When the (010) surface of AgSn2As3 (Cc) (6.4 Å film) is calculated with HSE06 (remark: doubtful: it includes the strain energy of another functional's geometry), the surface energy is 0.53 J/m2.

When FeN2(010) (Pnnm, no. 58) (film 11.4 angstroms in thickness) is calculated with r²SCAN, the work function is 3.76 eV.

We ran r²SCAN on a neutral S vacancy (site 2 of 3) in Ti3InS6 (P-3m1) (30-atom cell) and found that its density of states within about 0.4 eV of the Fermi level is 0.531 states/eV per atom.

We ran HSE06 on Pb2SrTe3(11-20) (P-3m1, no. 164) (film 6.9 angstroms in thickness) and found that its surface energy is 0.51 J/m2.

When arsenic replacing selenium in Ga2Se2Te (I41md, no. 109) (site fraction 1/12) is calculated with r²SCAN, the substitution energy is 1.70 eV.

We ran PBEsol on Ru2SrGe2(100) (I4/mmm, no. 139) (film 8.6 angstroms in thickness) and found that its work function is 4.00 eV.

We ran HISS on Cu2AgCa2 (C2/c, no. 15) and found that its theoretical band gap is 0.00 eV.

We ran HSE06 on P substituting for S (site 2 of 3) in Pb2STe (P1) (1 in 6) and found that its theoretical widest gap near the Fermi level is 0.575 eV and its theoretical gap between filled and empty levels is 0.000 eV.

When GaAg2Ca(10-10) (R-3m, no. 166) (film 3.9 angstroms in thickness) is calculated with HSE06, the theoretical band gap is 0.00 eV.

When CuPtBa2Sb2 (P-6m2, no. 187) is calculated with HSE06 (remark: doubtful), the density of states within about 0.4 eV of the Fermi level is 0.265 states/eV per atom.

When Nb5B2P (I4/mcm, no. 140) is calculated with r2SCAN+SOC, the density of states within about 0.4 eV of the Fermi level is 0.261 states/eV per atom.

When the (010) surface of RhPd5 (Cmmm) (5.8 Å film) is calculated with rMS-RPBEl (remark: doubtful: it includes the strain energy of another functional's geometry), the surface energy is 1.61 J/m2.